LiZnN [F-43m], +1% uniaxial strain along [111], other dimensions held
functional: PET-OMat-S+D3(BJ) (machine-learned potential)
energy relative to the unstrained cell: 0.632 meV/atom
uniaxial stress, positive in tension: 2.121 GPa

BiKO2 [C2/c, No. 15], +2% biaxial strain in the (010) plane
functional: DFT (r2SCAN)
energy relative to the unstrained cell: 4.539 meV/atom
mean in-plane stress, positive in tension: 1.884 GPa

Cu2AgFrSe2 [C2/m, No. 12], +2% biaxial strain in the (010) plane, other dimensions held
functional: DFT (PBEsol)
energy relative to the unstrained cell: 2.889 meV/atom
mean in-plane stress, positive in tension: 0.706 GPa

D022 Al3Ta, -1% biaxial strain in the (100) plane
functional: EAM (force field)
energy relative to the unstrained cell: -0.818 meV/atom
mean in-plane stress, positive in tension: 0.837 GPa

Cu2La6SiGeSe14 [P3, No. 143], -3.6% uniaxial strain along [1-100], other dimensions held
functional: DFT (r2SCAN)
energy relative to the unstrained cell: 10.94 meV/atom
uniaxial stress, positive in tension: -3.931 GPa

PbCaSr2Te4 [P2/m, No. 10], +1.5% uniaxial strain along [001]
functional: DFT (PBEsol)
energy relative to the unstrained cell: 1.084 meV/atom
uniaxial stress, positive in tension: 0.680 GPa

GaInS2 [P2_1/m, No. 11], +2.4% biaxial strain in the (010) plane
functional: DFT (r2SCAN)
energy relative to the unstrained cell: 3.571 meV/atom
mean in-plane stress, positive in tension: 0.795 GPa

MoGeO2 [R-3m, No. 166], -3% uniaxial strain along [11-20]
functional: hybrid DFT (HSE06)
remark: doubtful
energy relative to the unstrained cell: 8.302 meV/atom

K2NaLiSSe [Pmm2], -0.5% biaxial strain in the (100) plane
functional: DFT (PBEsol)
energy relative to the unstrained cell: 0.205 meV/atom
mean in-plane stress, positive in tension: -0.267 GPa

Cd5S3Se2 [I-4m2], +2% uniaxial strain along [001]
functional: DFT (r2SCAN)
energy relative to the unstrained cell: 0.865 meV/atom
uniaxial stress, positive in tension: 0.536 GPa

In4NAs3 [Amm2, No. 38], -2.25% biaxial strain in the (001) plane
functional: hybrid DFT (HSE06)
energy relative to the unstrained cell: 6.645 meV/atom
mean in-plane stress, positive in tension: -1.939 GPa

GaIn3N2As2 [Cm, No. 8], +1% biaxial strain in the (010) plane
functional: GAM
energy relative to the unstrained cell: 1.854 meV/atom
mean in-plane stress, positive in tension: 1.458 GPa

ZrS3 [P2_1/m, No. 11], +2% uniaxial strain along [100]
functional: r2SCAN+D3(BJ)
energy relative to the unstrained cell: 2.544 meV/atom
uniaxial stress, positive in tension: 1.901 GPa

Se [P3_121, No. 152], +1.5% shear strain between [11-20] and [0001]
functional: r2SCAN+D3(BJ)
energy relative to the unstrained cell: 0.416 meV/atom
shear stress: 0.328 GPa

cubic CdSe [F-43m, No. 216], -1.5% uniaxial strain along [110]
functional: N12
energy relative to the unstrained cell: 1.140 meV/atom
uniaxial stress, positive in tension: -0.717 GPa

ZrHfS3Se [Pm, No. 6], +2% uniaxial strain along [001]
functional: PET-OMat-S+D3(BJ) (machine-learned potential)
energy relative to the unstrained cell: 3.390 meV/atom
uniaxial stress, positive in tension: 2.389 GPa

cubic InN, -3% biaxial strain in the (110) plane
functional: SevenNet-l3i5 (machine-learned potential)
energy relative to the unstrained cell: 19.39 meV/atom
mean in-plane stress, positive in tension: -6.378 GPa

ZnSiN2 [I-42d, No. 122], -1% biaxial strain in the (001) plane
functional: DFT (r2SCAN)
energy relative to the unstrained cell: 1.987 meV/atom
mean in-plane stress, positive in tension: -3.040 GPa

SnIrNb [F-43m, No. 216], -1.6% biaxial strain in the (001) plane
functional: MACE-MPA-0 (machine-learned potential)
energy relative to the unstrained cell: 7.086 meV/atom
mean in-plane stress, positive in tension: -3.463 GPa

SnHf2S4Se2 [P-3m1, No. 164], +5.4% shear strain between [0001] and [1-100]
functional: vdW-DF
energy relative to the unstrained cell: 0.939 meV/atom
shear stress: 0.203 GPa

In2Bi2S5O [P1, No. 1], -0.75% biaxial strain in the (010) plane
functional: DFT (r2SCAN)
energy relative to the unstrained cell: 0.781 meV/atom
mean in-plane stress, positive in tension: -0.716 GPa

Sn2Si3Ge5 [R3m, No. 160], +2.25% shear strain between [0001] and [1-100]
functional: DFT (PBEsol)
energy relative to the unstrained cell: 1.429 meV/atom
shear stress: 0.843 GPa

ScMgNO [P4/mmm, No. 123], -2.4% uniaxial strain along [001]
functional: DFT (r2SCAN)
energy relative to the unstrained cell: 6.793 meV/atom
uniaxial stress, positive in tension: -8.666 GPa

monoclinic AlNbO4 [C2/m], -1% biaxial strain in the (001) plane
functional: SOGGA
energy relative to the unstrained cell: 3.239 meV/atom
mean in-plane stress, positive in tension: -4.116 GPa

B7NP6 [I-4m2, No. 119], -2.4% uniaxial strain along [001]
functional: DFT (PBEsol)
energy relative to the unstrained cell: 6.488 meV/atom
uniaxial stress, positive in tension: -7.896 GPa

LaHS2 [P2_1/m, No. 11], -3% uniaxial strain along [100]
functional: PBEsol+D3
energy relative to the unstrained cell: 4.468 meV/atom
uniaxial stress, positive in tension: -2.172 GPa

CrB-type NbB [Cmcm, No. 63], +3% biaxial strain in the (010) plane
functional: PET-OMat-S (machine-learned potential)
energy relative to the unstrained cell: 34.22 meV/atom
mean in-plane stress, positive in tension: 15.22 GPa

Al2InP3 [Imm2, No. 44], -1.2% biaxial strain in the (001) plane
functional: DFT (PBEsol)
energy relative to the unstrained cell: 2.342 meV/atom
mean in-plane stress, positive in tension: -1.413 GPa

zinc-blende BeO, +2% biaxial strain in the (110) plane
functional: SevenNet-0 (machine-learned potential)
energy relative to the unstrained cell: 8.108 meV/atom
mean in-plane stress, positive in tension: 8.831 GPa

GdTeSe2O [P4/nmm, No. 129], +2.4% shear strain between [100] and [001]
functional: PET-OMat-S (machine-learned potential)
energy relative to the unstrained cell: 0.687 meV/atom
shear stress: 0.399 GPa

GaS [R-3m, No. 166], +1.12% shear strain between [1-100] and [0001]
functional: rev-vdW-DF2
energy relative to the unstrained cell: 0.082 meV/atom
shear stress: 0.106 GPa

Ge3Si [Pmma, No. 51], -3% biaxial strain in the (010) plane
functional: rVV10
energy relative to the unstrained cell: 20.05 meV/atom
mean in-plane stress, positive in tension: -4.708 GPa